Simulation summary

Sn2TiO4 in P42/mbc, Sc substituting for Sn, 1 in 8
functional: vdW-DF-C09
remark: doubtful
total spin moment ms of the cell: 0.270 μB
maximum site-projected spin moment: 0.100 μB

Ge2Si9C in Cm, Ge_Si (q = 0) defect (site 1 of 5), 48-site supercell, all Δμ = 0 relative to the elemental phases
functional: r²SCAN+rVV10
remark: doubtful: the cell isn't fully relaxed
formation enthalpy: 0.2 eV

Ge2STe in Cc, Te_i (q = 0) defect, 32-site supercell, all Δμ = 0 relative to the elemental phases
functional: HSE06
remark: doubtful: it includes the strain energy of another functional's geometry
formation enthalpy: 2.3 eV

indium zirconium selenide (In2ZrSe3) in P2_1/m, 2D sheet, 1 layer thick
functional: rVV10
ΔEf: -0.8 eV atom⁻¹

LiCuHPS4 in P1
functional: PBEsol
remark: doubtful
directionally averaged hole effective mass (harmonic mean): 1.319 mₑ

Hf-Zr-Ga compound HfZr2Ga2 in P4/mbm, (100) face, film 10.8 angstroms in thickness
functional: MS-PBEl
electron work function: 3.6 eV

lead tin selenide (Pb3Sn2Se5) in R-3m, (11-20) face, film 8.5 angstroms in thickness
functional: SCAN
CBM depth below vacuum: 3.6 eV

Ru-Co-Ga compound RuCoGa2 in Fm-3m, Ru_Ga (q = 0) defect, 32-site supercell, all Δμ = 0 relative to the elemental phases
functional: PBEsol
formation enthalpy: 1.7 eV

Y2ScIn2 in P4/mbm, (100) surface, 3.9 Å film
functional: r2SCAN
density of states within about 0.2 eV of the Fermi energy: 1.747 states/eV per atom

titanium platinum silicide (TiPt3Si6) in P3m1, V_Si (q = 0) defect (site 5 of 6), supercell size: 30 atoms
functional: PBEsol
density of states within about 0.4 eV of the Fermi energy: 0.386 states/eV per atom

PdCu4Sb in F-43m, Co substituting for Cu, 1 in 16
functional: PET-OMat-S (machine-learned potential)
substitution energy E_sub: 0.6 eV

Sr2Pd4CuGe3 in C222, Fe substituting for Pd (site 2 of 3), 1 in 12
functional: PBEsol
substitution energy E_sub: 1.1 eV

iridium oxide (IrO2) in P4_2/mnm, substitutional vanadium on the Ir site, substitution level 1/8
functional: LDA
remark: doubtful
total spin moment ms of the cell: 0.757 μB

FrLi2As, (010) film, about 14 Å thick (on the ordered crystal's own axes)
functional: HSEsol
CBM depth below vacuum: 1.9 eV

Pt5S4Se5Te in P3m1, neutral S-on-Se antisite (site 4 of 5), 45-atom cell, from the pure elements
functional: PET-OMAD-S (machine-learned potential)
remark: doubtful: it includes the strain energy of another functional's geometry
formation enthalpy: 0.0 eV

Sc-Mn-Co-Al compound Sc2MnCo2Al in C2/m
functional: r2SCAN
density of states within about 0.4 eV of the Fermi energy: 0.766 states/eV per atom
spin polarisation in the vicinity of the Fermi level: -24.27 %
maximum site-projected spin moment: 2.747 μB

Zr-Pt-Zn compound ZrPt6Zn5 in Cmmm
functional: PBEsol
ΔEf: -0.7 eV atom⁻¹

Bi3CuGeSe7 in P6_3
functional: r2SCAN
remark: doubtful
conduction-band effective mass: 0.42 mₑ

Mg4SnSiO8 in P3m1, V_O (q = 0) defect (site 3 of 4), supercell size: 42 atoms
functional: GAM
calculated largest spacing between adjacent energy levels near the Fermi level: 1.768 eV
calculated energy of the lowest unoccupied state relative to the highest occupied state: 1.768 eV

Ti4MoC5 in R-3m, Si substituting for C (site 1 of 3), 1 in 20
functional: BEEF-vdW
remark: doubtful: it includes the strain energy of another functional's geometry
substitution energy E_sub: 3.3 eV

NaFe2BiO6 in R3
functional: HSE06
calculated largest spacing between adjacent energy levels near the Fermi level: 0.608 eV
calculated energy of the lowest unoccupied state relative to the highest occupied state: 0.608 eV
maximum site-projected spin moment: 3.967 μB

Cd5HgS4Te2 in P1, Cl_S defect (site 3 of 4), substitution level 1/16
functional: PET-OMAD-S+D3(BJ) (machine-learned potential)
substitution energy E_sub: 0.0 eV

Ba-Ga-Sn compound Ba5Ga5Sn in P-6m2, Hf_Ba defect (14-fold site), substitution level 1/15
functional: r2SCAN
density of states within about 0.4 eV of the Fermi energy: 0.360 states/eV per atom

magnesium molybdenum tungsten nitride (Mg4MoW3N8) in Imm2
functional: PBEsol
calculated bandgap energy: 0.8 eV